First-principles data

Crystal & Space group & Method & Result \\
\hline
Ac2 As2 Mn2 O3 & I4/mmm, #139 & DFT (r2SCAN) & saturation magnetisation μ_0M_s 0.56 T; spin polarisation at the Fermi level 90 % \\
F2 K2 O2 & P2$_{1}$/c, #14 & DFT (r2SCAN) & saturation magnetisation μ_0M_s 0.20 T \\
Fe3 Ni1 Si4 & R3, #146 & DFT (r2SCAN) & saturation magnetisation μ_0M_s 0.29 T; spin polarisation at the Fermi level -51 % \\
CrCoPt2 & P4/mmm & DFT (r2SCAN) & saturation magnetisation μ_0M_s 0.25 T; spin polarisation at the Fermi level 78 % \\
Cs2CrTiS4 & Fddd & r²SCAN+rVV10 & saturation magnetisation μ_0M_s 0.19 T \\
La10In3Te3 & P-62m & DFT (r2SCAN) & saturation magnetisation μ_0M_s 0.041 T; spin polarisation at the Fermi level 12 % \\
Ca1 F11 Ta2 & Ibam, #72 & DFT (r2SCAN) & saturation magnetisation μ_0M_s 0.059 T; spin polarisation at the Fermi level 100 % \\
Bi3 La5 & P6$_{3}$/mcm, #193 & r²SCAN+rVV10 & saturation magnetisation μ_0M_s 0.070 T; spin polarisation at the Fermi level -17 % \\
Y5Mg4Al & P4/mmm & DFT (r2SCAN) & saturation magnetisation μ_0M_s 0.039 T; spin polarisation at the Fermi level 7 % \\
Gd5 Pb3 & P6$_{3}$/mcm, #193 & DFT (r2SCAN) & saturation magnetisation μ_0M_s 1.81 T; spin polarisation at the Fermi level 80 % \\
CoNi12Sb3 & P4/mmm & DFT (r2SCAN) & saturation magnetisation μ_0M_s 0.23 T; spin polarisation at the Fermi level -48 % \\
Fe2 Ga1 Rh4 Zn1 & P4/mmm, #123 & DFT (r2SCAN) & saturation magnetisation μ_0M_s 0.99 T; spin polarisation at the Fermi level 44 % \\
Ni9 Sc2 Sr1 & R$\bar{3}$m, #166 & DFT (r2SCAN) & saturation magnetisation μ_0M_s 0.17 T; spin polarisation at the Fermi level -40 % \\
C$_{28}$H$_{28}$N$_{2}$NiO$_{2}$S$_{4}$ & P$\bar{1}$, #2 & r²SCAN+rVV10 & saturation magnetisation μ_0M_s 0.035 T \\
Mo1 Na1 O8 S2 & P$\bar{3}$, #147 & r²SCAN+U & saturation magnetisation μ_0M_s 0.23 T \\
Co2NiRh & I4/mmm & DFT (r2SCAN) & saturation magnetisation μ_0M_s 1.42 T; spin polarisation at the Fermi level -57 % \\
Ti2PdZn3 & Cmmm & DFT (r2SCAN) & saturation magnetisation μ_0M_s 0.17 T; spin polarisation at the Fermi level 1 % \\
Ca2 Co3 Cu1 O12 Sr2 & Pm, #6 & r²SCAN+U & saturation magnetisation μ_0M_s 0.41 T; spin polarisation at the Fermi level 18 % \\
Mg2 Sc1 Sr1 & P4/mmm, #123 & DFT (r2SCAN) & saturation magnetisation μ_0M_s 0.026 T; spin polarisation at the Fermi level -9 % \\
In1 N1 Ti1 Y2 & P4/mmm, #123 & DFT (r2SCAN) & saturation magnetisation μ_0M_s 0.21 T; spin polarisation at the Fermi level 7 % \\
Al1 Ba12 Zn6 & Im$\bar{3}$, #204 & DFT (r2SCAN) & saturation magnetisation μ_0M_s 0.014 T; spin polarisation at the Fermi level -12 % \\
Ag1 Gd3 Rh2 & P4/mmm, #123 & DFT (r2SCAN) & saturation magnetisation μ_0M_s 1.92 T; spin polarisation at the Fermi level 12 % \\
In1 La1 Y1 & P6$_{3}$/mmc, #194 & DFT (r2SCAN) & saturation magnetisation μ_0M_s 0.13 T; spin polarisation at the Fermi level 51 % \\
Co1 S8 V3 & P6$_{3}$mc, #186 & DFT (r2SCAN) & saturation magnetisation μ_0M_s 0.11 T; spin polarisation at the Fermi level 96 % \\